(11-20) ScRbS2 surface in R-3m, 11.4 Å slab / LDA / ionization energy: 4.59 eV
Ga6Te4SeS, neutral Te vacancy (site 4 of 4) in a sheet, 60-atom cell / BEEF-vdW (remark: doubtful) / ionization energy: 5.63 eV
Sr2Sb2Te in I4/mmm, (101) surface, 12.5 Å film / MS0 / ionization energy: 2.68 eV
(11-20) CoFeLa2O6 surface in R-3, 10.9 Å slab / HSE06 / ionization energy: 6.33 eV
(001) MoMg3N3 surface in Cmcm, 4.4 Å slab / PBEsol / ionization energy: 3.01 eV
(010) Tl2NaKO2 surface in Cm, 5.3 Å slab / HSE06 / ionization energy: 3.66 eV
PtHf3S8, neutral missing sulfur atom (site 1 of 4) in a sheet, 36-atom simulation cell / HSE06 / ionization energy: 6.42 eV
(100) HgMgTe2 surface in Pmn21, 9.2 Å slab / PBEsol / ionization energy: 5.38 eV
(010) KRbC2 surface in Pnma, 8.6 Å slab / HSE06 / ionization energy: 4.30 eV
(11-20) TiLu2MgO6 surface in R-3, 10.9 Å slab / HISS / ionization energy: 7.67 eV
CoO8Cl2, substitutional bromine impurity at the chlorine site in a sheet, 1 in every 6 substituted / PBEsol / ionization energy: 7.05 eV
InAlSe2 in P-1, (010) surface, 15.1 Å film / PBEsol / ionization energy: 5.08 eV
(010) Hg2Cd2STe3 surface in Cm, 6.7 Å slab / PBEsol / ionization energy: 5.22 eV
CuInS2 in Pna21, (010) surface, 15.5 Å film / PBEsol / ionization energy: 5.06 eV [experimental value: CuInS2 (I-42d): ionisation energy 5.05 eV]
Cd4ZnS4Se in Imm2, (010) surface, 8.1 Å film / HSE06 / ionization energy: 6.36 eV
(100) In2CuAgSe4 surface in I-42m, 11.8 Å slab / HSEsol / ionization energy: 6.23 eV
(010) SnMgO2 surface in Ama2, 9.3 Å slab / HISS / ionization energy: 4.98 eV
ZrLu2O5, (001) film, ~11 Å thick, indexed on the ordered crystal's axes, outermost Lu replaced by Y / HSE06 / ionization energy: 5.39 eV
LiCaCoH6 in F-43m, (110) surface, 7.1 Å film / LDA / ionization energy: 5.10 eV
TeSe in P212121, (010) surface, 6.6 Å film / r2SCAN / ionization energy: 4.82 eV
(010) Ge2Si5C surface in Cm, 3.7 Å slab / PBEsol / ionization energy: 4.80 eV
(10-10) Zn2CdS2Se surface in P63mc, 10.3 Å slab / HSE06 / ionization energy: 6.39 eV
AgLaCs2I6, (10-10) film, thickness ≈ 7 Å, Br substituted for the outermost I / PBEsol+D3(BJ) / ionization energy: 5.14 eV
Zr2SSe3 in Pmn21, sheet, 2 layers / r²SCAN+rVV10 (remark: doubtful) / ionization energy: 5.99 eV